Simulation summary

ordered Sn0.3125Ge0.3125Si0.375 (space group P1, #1), neutral Sn-on-Ge antisite defect (site 1 of 5), 32-atom supercell, referenced to the pure elements / rev-vdW-DF2 (remark: doubtful: it includes the strain energy of another functional's geometry) / formation energy 0.3 eV
GaAl3N3As (space group P3m1), neutral As vacancy, 32-atom cell, from the pure elements / PET-OMAD-S (machine-learned potential) / formation energy -0.6 eV
ordered CdS0.4Te0.6 (space group Imm2, #44), neutral vacant Te site (site 1 of 2), 30-atom supercell, referenced to the pure elements / r2SCAN / formation energy 2.7 eV
lutetium dititanate (space group C2/m, #12), neutral vacant O site (3-fold site), 33-atom supercell, referenced to the pure elements / SevenNet-l3i5+D3(BJ) (machine-learned potential) / formation energy 6.5 eV
Ti3AgS6 (space group P-31c), neutral Ti interstitial, 40-atom cell, from the pure elements / PBEsol / formation energy -1.7 eV
HfAuAg (space group I4mm), neutral Ag vacancy, 27-atom cell, from the pure elements / PET-OMat-S (machine-learned potential) / formation energy 1.1 eV
ZrAuZn4 (space group P6/mmm, #191), neutral Zn-on-Zr antisite defect, 36-atom supercell, referenced to the pure elements / PBEsol / formation energy 2.0 eV
AlB4N5 (space group Imm2, #44), neutral vacant Al site, 50-atom supercell, referenced to the pure elements / LDA (remark: doubtful: it includes the strain energy of another functional's geometry) / formation energy 6.2 eV
ZrSnS3Se (space group Cm, #8), neutral vacant Se site, 36-atom supercell, referenced to the pure elements / rVV10 / formation energy 0.7 eV
Hg3ZnSe2Te2 (space group R3m), neutral Hg vacancy (site 3 of 3), 32-atom cell, from the pure elements / r2SCAN (remark: doubtful) / formation energy 1.1 eV
Ca6Pd5Ag (space group Cmmm, #65), neutral Ca-on-Pd antisite defect (site 3 of 3), 36-atom supercell, referenced to the pure elements / GAM (remark: doubtful: it includes the strain energy of another functional's geometry) / formation energy 2.7 eV
ordered Mg0.25Cd0.75O (space group Cmmm, #65), neutral H interstitial defect, 32-atom supercell, referenced to the pure elements / HSE06 (remark: doubtful: it includes the strain energy of another functional's geometry) / formation energy 1.2 eV
Hf3TiSe4Te4 (space group P3m1, #156), neutral vacant Te site (site 1 of 4), 36-atom supercell, referenced to the pure elements / r2SCAN+D3(BJ) / formation energy 1.9 eV
Mg3PdGa2Al3 (space group P31m, #157), neutral vacant Mg site, 27-atom supercell, referenced to the pure elements / PBEsol / formation energy 1.5 eV
Al6N4PSb (space group Cm, #8), neutral vacant Al site (site 2 of 6), 24-atom supercell, referenced to the pure elements / r2SCAN+SOC (remark: doubtful: it includes the strain energy of another functional's geometry) / formation energy 1.6 eV
KTlAu2Te2 (space group P-3m1, #164), neutral interstitial K, 24-atom supercell, referenced to the pure elements / PBEsol / formation energy 0.2 eV
Pd12AuIn3 (space group P4/mmm, #123), neutral vacant Pd site (site 5 of 5), 32-atom supercell, referenced to the pure elements / r2SCAN+SOC (remark: doubtful: it includes the strain energy of another functional's geometry) / formation energy 1.1 eV
TiNbW2N4 (space group Pmm2, #25), neutral vacant W site (site 1 of 2), 32-atom supercell, referenced to the pure elements / LDA (remark: doubtful: it includes the strain energy of another functional's geometry) / formation energy 0.9 eV
In5GaPSb5 (space group Cm), neutral In vacancy (site 1 of 5), 36-atom cell, from the pure elements / PBEsol (remark: doubtful) / formation energy 2.0 eV
gillardite (H6Cu3NiO6Cl2), neutral vacant O site, 36-atom supercell, referenced to the pure elements / PBEsol (remark: doubtful) / formation energy 3.1 eV
La2YSb2 (space group P4/mbm), neutral C interstitial, 30-atom cell, from the pure elements / PET-MAD-S 1.6 (machine-learned potential) / formation energy -0.5 eV
Zr2TiAu (space group P4/mmm), neutral Zr-on-Ti antisite, 32-atom cell, from the pure elements / PET-OMat-S (machine-learned potential) / formation energy 0.1 eV
TiPd14Sn (space group P4/mmm, #123), neutral vacant Pd site (site 2 of 5), 32-atom supercell, referenced to the pure elements / PET-OMat-S (machine-learned potential) / formation energy 1.1 eV
Ta5B2P (space group Fmmm, #69), neutral vacant Ta site (4-fold site), 32-atom supercell, referenced to the pure elements / HSE06 (remark: doubtful: it includes the strain energy of another functional's geometry) / formation energy 3.4 eV
SnSTe (space group Imma, #74), neutral vacant Sn site (6-fold site), 36-atom supercell, referenced to the pure elements / r2SCAN+rVV10 (remark: doubtful: it includes the strain energy of another functional's geometry) / formation energy 2.2 eV
Na2ThAs2 (space group P-3m1, #164), neutral vacant Th site, 45-atom supercell, referenced to the pure elements / HSE06 (remark: doubtful: it includes the strain energy of another functional's geometry) / formation energy 8.3 eV
trisilver phosphate (space group R3c, #161), neutral H interstitial defect, 32-atom supercell, referenced to the pure elements / LDA (remark: doubtful: it includes the strain energy of another functional's geometry) / formation energy -0.1 eV
BaCaZnTe3 (space group Cmcm, #63), neutral Ba-on-Ca antisite defect, 36-atom supercell, referenced to the pure elements / r2SCAN+D3(BJ)-ATM+SOC (remark: doubtful: it includes the strain energy of another functional's geometry) / formation energy 0.0 eV
Sc2AuGa3 (space group P3m1, #156), neutral Sc-on-Au antisite defect, 36-atom supercell, referenced to the pure elements / r2SCAN / formation energy 2.5 eV
PbBAsO5 (space group P31, #144), neutral interstitial B, 24-atom supercell, referenced to the pure elements / PBEsol / formation energy -1.4 eV
BeCdHgS3 (space group P3m1, #156), neutral S-on-Hg antisite defect, 24-atom supercell, referenced to the pure elements / PET-OMat-S+D3(BJ) (machine-learned potential) / formation energy 2.1 eV
Ta2MoSi2C5 (space group P3m1), neutral C-on-Mo antisite, 40-atom cell, from the pure elements / r2SCAN+SOC (remark: doubtful: it includes the strain energy of another functional's geometry) / formation energy 2.5 eV